Crystal; System; Method; Remark; Result
thermal ALD cycle MoI4 → purge → SiH2I2 → purge for Mo3Si on the Si-terminated (110) surface of Mo3Si; doses: 10 Pa for 2 s then 100 Pa for 10 s, with 5 s purges; a mean-field microkinetic model on r2SCAN+rVV10//rev-vdW-DF2 (worse than guessing on published processes); "this model missed its lab check; growth from the precursor alone may be false; some by-products' volatility is assumed; no growth of Mo3Si; that may be false, as this functional puts deposition too far uphill; not yet steady"; "net Mo growth per cycle at 100 °C 0.0051 atoms/nm²; net Si growth per cycle at 100 °C 0.010 atoms/nm²"
thermal ALD of Mo on Mo(110) using MoCl4 and Si2H6; doses: 10 Pa for 2 s then 100 Pa for 10 s, with 5 s purges; a mean-field microkinetic model on RPBE//rev-vdW-DF2 (worse than guessing on published processes); "this model missed its lab check; some by-products' volatility is assumed; self-limited growth, with solid Mo3Si favoured"; net Mo growth per cycle at 300 °C 5.5 atoms/nm²
thermal ALD of MoSi2 on Si-terminated tetragonal MoSi2(112) from Mo(N(CH3)2)4, then SiCl4, then H2; doses: 10 Pa for 2 s then 100 Pa for 10 s then 100 Pa for 10 s, with 5 s purges; a mean-field microkinetic model on r2SCAN+rVV10//rev-vdW-DF2 (worse than guessing on published processes); "this model missed its lab check; growth from the precursor alone may be false; the model has no sink for the precursor's carbon, so any that stays limits growth; no growth of MoSi2, with solid Si3N4 favoured; that may be false, as this functional puts deposition too far uphill"; "net Mo growth per cycle at 100 °C 0.00 atoms/nm²; net Si growth per cycle at 100 °C 0.00 atoms/nm²"